HISS predicts that a N_Si center in zinc-blende Si0.5Ge0.5 (space group F-43m, #216) (an ordered alloy, net spin 1 μB at charge 0 and 0 μB at charge -1, in a metastable form at charge -1) (remark: the same atoms are lower as another defect; such barriers missed their lab check, and real ones can be far lower) has a classical e⁻ capture barrier (CCD curve crossing, q_initial = 0) of 0.17 eV and an Eb (Marcus), electron capture, q = 0 of 0.16 eV.

LAK on r2SCAN geometries predicts that an O atom (bonded to 1 In, 2 Ga and 1 Zn; 2.71 Å from the defect) at an O vacancy (charge 0; the missing O was bonded to 3 In and 1 Zn; nearest metals In at 1.4 Å, In at 2.0 Å, In at 2.7 Å, Zn at 2.7 Å and Ga at 3.1 Å) in amorphous InGaZnO4 (cooled at 3 K/ps) (remark: such values missed their lab check; a learned potential made the glass; it may ionize in a larger cell) has a ¹⁷O quadrupole coupling C_Q (eQV_zz/h) of 2.89 MHz.

r2SCAN+rVV10 gives a surface Ti atom (bonded to 5 N, and to Cl of the adsorbate; 0.1 Å above the adsorbate-free surface's top heavy atom; one of 2 alike) beside reacted Cl2 (split into 2 × Cl (on Ti)) on bare TiN(100) (coverage 0.86 per nm²) (remark: other products may be lower) a distance from Ti to its nearest bonded N neighbour of 2.13 Å, a longest Ti-N bond distance of 2.21 Å and a surface–adsorbate Ti–Cl bond length of 2.31 Å.

ωB97M-V//ωB97X-D3(BJ) predicts that gaseous CoBr2⁺ (quintet, cation of: cobalt dibromide) (remark: the triplet is spin-contaminated, so the true gap may differ much; a ground state's spin is unsure) has an E(triplet) − E(quintet) of 0.09 eV.

LDA gives wurtzite GaN with Nd on 16.7% of the cation sites (stress-free, one quasi-random Ga40Nd8N48 cell) (remark: the same calculation in r2SCAN+rVV10 missed its lab check) an ε∞ perpendicular to c of 6.49 and an electronic contribution-only relative permittivity ε∞,33, 3 ∥ c of 6.56.

HSE06-D3(BJ)//r2SCAN+rVV10 predicts that the reaction [C5H7O2]* + MoCp2H2 → H* + [C5H7O2]MoH(C5H5)2 (MoCp2H2 = bis(cyclopentadienyl)dihydridomolybdenum) at a full inhibitor layer of acetylacetone (enol) (bound by Hacac + OH* → C5H7O2* + H2O; 3.6 per nm²) on amorphous Al2O3 film surface with an areal OH density of 7.2/nm² (1.11 nm² cell) (remark: not checked against measurements; from a constrained structure, not a true saddle; one patch of a glass that a learned potential made; the slab has a lower form) has a TS energy relative to separated reactants of 8.35 eV and a ΔE‡ (from the adsorbed state) of 9.01 eV.

transition-state theory on r2SCAN+rVV10 predicts that the reaction Mo(NtBu)2(NMe2)2 → Mo(NtBu)2(NMe2)* + NMe2* (Mo(NtBu)2(NMe2)2 = bis(tert-butylimido)bis(dimethylamido)molybdenum) at a full inhibitor layer of (dimethylamino)trimethylsilane (bound by SiMe3(NMe2) → SiC5H14N* + ½ H2; 2.0 per nm²) on bare W(110) (1.48 nm² cell, gas at 10 Pa) (remark: not checked against measurements; an unconfirmed saddle; the inhibitors move aside, over an unknown barrier; with estimated vibrations) has a log₁₀ of the Arrhenius prefactor for the surface reaction starting from the adsorbed state, in s⁻¹, at 250 °C of 9.3 and a log10[k(250 °C)/s⁻¹] for the adsorbed precursor state reacting of -14.7.

r2SCAN gives tetragonal-phase Hf0.5Zr0.5O2 with space group P42/nmc (clamped to the polar phase's (011) plane at -3% biaxial strain, in its own lowest orientation, one quasi-random Hf16Zr16O64 cell) (remark: not checked against measurements; the tetragonal cell is distorted, and is tetragonal only on average) an average high-frequency dielectric constant ε∞ of 4.65.

ωB97M-V//r2SCAN+rVV10 gives the reaction [C2H5O]* + Hf(OtBu)4 → OtBu* + [C2H5O]Hf(OtBu)3 (Hf(OtBu)4 = tetrakis(tert-butoxo)hafnium) at a full inhibitor layer of ethanol (bound by EtOH + OH* → C2H5O* + H2O; 5.9 per nm²) on amorphous HfO2 film surface with an areal OH density of 6.7/nm² (1.19 nm² cell) (remark: not checked against measurements; one patch of a glass that a learned potential made; the separated products may be too high) a ΔE, separated reactants → separated products of 0.56 eV.

ωB97M-V//ωB97X-D3(BJ) predicts that the gas-phase dissociation MoO2Cl(OMe)⁺ → MoO2Cl + OCH3⁺ (rearranged) (remark: not checked against measurements) has a fragmentation energy at 0 K of 0.47 eV.

r2SCAN on r2SCAN+rVV10 geometries predicts that a C atom (bonded to H, 2 C and Co; one of 4 alike) of intact adsorbed CoCp(CO)2 on p(2×2) asymmetric-dimer reconstruction of clean Si(100) (coverage 0.85 per nm²) (remark: partly dissociated, with a bond stretched by over 18%; less sure, as electrons probably drifted into a level that the hole pulls down) has a Bader charge on C in the core-hole state, including the charge of the hole of -1.13 e and a core-hole-induced increase in the adsorbate's Bader electron count (overestimates CT) of 0.40.

r2SCAN predicts that O_i in a-In-Ga-Zn-O (In:Ga:Zn = 2:1:3) (at a site where it rests at charge 0 as a peroxide ion, with O bonded to Zn at 1.95 Å, Zn at 2.13 Å, In at 2.24 Å, and O bonded to Zn at 2.02 Å, Ga at 2.16 Å, Zn at 2.47 Å) (remark: a learned potential made the glass; not checked against measurements, and a related check on crystals missed; a single hole may be bound too weakly; one site in one model; a lower form of another sort isn't counted) has a (0/1−) CTL below the CBM of 0.03 eV and an acceptor ionization energy (0/1−) of 1.08 eV.